{"formula": "reaction MoCp(CO)(NO)* → Mo(CO)(NO)* + (Cp)* on Mo(321)", "xc": "r²SCAN+rVV10//rev-vdW-DF2", "remark": "this method puts whole depositions too far uphill", "reaction energy at infinite separation of the adsorbed species [eV]": -0.64}
{"formula": "TiN (100), bare", "case": "reaction [C6H6N]* + Ru(C6H6)(chd) → [C6H6N]Ru(C6H6)* + chd (Ru(C6H6)(chd) = (benzene)(1,3-cyclohexadiene)ruthenium) at a full inhibitor layer of aniline (bound by aniline → C6H6N* + ½ H2; 4.5 per nm²), less one molecule per cell,, 1.78 nm² cell", "xc": "rev-vdW-DF2//r²SCAN+rVV10", "remark": "not checked against measurements; a spectator ligand has slipped on or left its metal; the separated products may be too high", "net reaction energy with reactants and products at infinite separation [eV]": 1.22}
{"formula": "surface step COOH(ads) → CO(ads) + OH(ads) on CsCl-structured RuSi(110) with mixed Ru/Si termination", "xc": "r²SCAN+rVV10//rev-vdW-DF2", "remark": "not checked against measurements", "reaction energy at infinite separation of the adsorbed species [eV]": -0.93}
{"formula": "surface reaction between AlH3Cl* and WCl4* giving WHCl4* and AlH2Cl* on tungsten (110)", "xc": "optB88-vdW//rev-vdW-DF2", "remark": "this method puts whole depositions too far uphill", "reaction energy at infinite separation of the adsorbed species [eV]": 0.09}
{"formula": "reaction of adsorbed MoNCl2 with adsorbed H to produce adsorbed MoNCl and HCl on the Mo/N-terminated (001) surface of β-Mo2N", "xc": "optB88-vdW//rev-vdW-DF2", "remark": "this method puts whole depositions too far uphill", "reaction energy at infinite separation of the adsorbed species [eV]": 1.75}
{"formula": "carbon-bridged OSG (SiCOH) with bridging CH2:O = 1:3 (model Si32C16O48H32)", "case": "reaction Si-C + NH3 → Si-NH2 + H-C of one molecule with one Si-C bond, at one 1.85 Å bond picked as typical, with the attacked Si bonded to 2 O and 2 C, and the leaving C to 2 H and 2 Si at angles of 110°, 110° and 111° to the bond", "xc": "r²SCAN+rVV10", "remark": "this method missed its lab check on reaction energies; the glass is a bond-switching model", "reaction energy relative to the gas-phase molecule and the pristine glass (negative = exothermic) [eV]": 0.16}
{"formula": "O-Mo(NMe2)3* on amorphous Al2O3 (7.2 OH nm⁻²) formed from Mo(NMe2)4 and O-H* by HNMe2 elimination", "case": "reaction Mo(NMe2)3* + H2 → MoH(NMe2)2* + HNMe2, 1.11 nm² cell", "xc": "optB88-vdW//r²SCAN+rVV10", "remark": "not checked against measurements; a structure isn't fully relaxed; one patch of a glass that a learned potential made; the precursor's own reaction is doubtful; the slab has a lower form", "net reaction energy with reactants and products at infinite separation [eV]": 1.25}
{"formula": "the reaction CH3CH(CH3)OH* → CH3CH(CH3)O* + H* on Ir(111)", "xc": "rev-vdW-DF2", "remark": "not checked against measurements", "reaction energy at infinite separation of the adsorbed species [eV]": 0.05}
{"formula": "clean (0001) facet of Ru", "case": "reaction Ti(NMe2)4 → C8H23N4Ti* + H* (by C-H scission; Ti(NMe2)4 = tetrakis(dimethylamido)titanium) at a full inhibitor layer of acetic acid (bound by AcOH → C2H3O2* + ½ H2; 7.6 per nm²), less one molecule per cell,, 1.57 nm² cell", "xc": "r²SCAN+rVV10", "remark": "not checked against measurements; a product has no bond to the surface, and might desorb", "reaction energy with the products still adsorbed, referenced to the separated reactants [eV]": 0.12}
{"formula": "SiF2CH3* → SiFCH3* + F* on the Si-terminated (10-11) surface of hexagonal MoSi2", "xc": "RPBE//rev-vdW-DF2", "remark": "not checked against measurements", "reaction energy at infinite separation of the adsorbed species [eV]": 0.01}
{"formula": "bond scission of adsorbed SiH3CH3 that gives CH3* and SiH3* on the Si-terminated (111) surface of CoSi2", "xc": "rev-vdW-DF2", "remark": "not checked against measurements", "reaction energy at infinite separation of the adsorbed species [eV]": -0.74}
{"formula": "reaction SiClF(a) → SiF(a) + Cl(a) on δ-Ni2Si(100), Ni termination, b < a < c axis convention", "xc": "rev-vdW-DF2", "remark": "not checked against measurements", "reaction energy at infinite separation of the adsorbed species [eV]": -0.07}
{"formula": "amorphous HfO2 film surface with an areal OH density of 6.7/nm²", "case": "reaction O-H* + Hf(OtBu)4 → O-Hf(OtBu)3* + tBuOH (Hf(OtBu)4 = tetrakis(tert-butoxo)hafnium) at a full inhibitor layer of butanethiol (bound by BuSH + OH* → C4H9S* + H2O; 3.3 per nm²), less one molecule per cell,, 1.19 nm² cell", "xc": "rev-vdW-DF2//r²SCAN+rVV10", "remark": "not checked against measurements; one patch of a glass that a learned potential made", "reaction energy with the products still adsorbed, referenced to the separated reactants [eV]": -0.63}
{"formula": "CNH2* ⟶ CNH* + H* at the Si-terminated (011) facet of IrSi (lattice constants b < a < c)", "xc": "r²SCAN+rVV10//rev-vdW-DF2", "remark": "not checked against measurements", "reaction energy at infinite separation of the adsorbed species [eV]": -0.25}
{"formula": "bare C54-phase TiSi2(001)", "case": "reaction C3H9Si* + H2O → C3H10OSi + H* at a full inhibitor layer of (dimethylamino)trimethylsilane (bound by SiMe3(NMe2) → SiC3H9* + C2H6N*; 1.3 per nm²), 1.57 nm² cell", "xc": "RPBE//r²SCAN+rVV10", "remark": "r2SCAN+rVV10 missed its lab check on layers' densities and losses; the slab has a lower form", "net reaction energy with reactants and products at infinite separation [eV]": -1.08}
{"formula": "bare Pnma-NiSi(010) (b < a, c)", "case": "reaction MoOCl4 → MoOCl3* + Cl*, 1.13 nm² cell", "xc": "optB88-vdW//r²SCAN+rVV10", "remark": "not checked against measurements; a structure isn't fully relaxed; the slab has a lower form", "ΔE_r for forming the adsorbed products from the non-interacting reactants, with the surface annealed [eV]": -4.19}